Computed values

Calculations on Pb7 S3 Se3 Te1 (Cm, monoclinic) with HSE06 hybrid DFT yield a lattice constant a of 7.508 Å, a lattice constant b of 4.335 Å and a lattice constant c of 24.92 Å.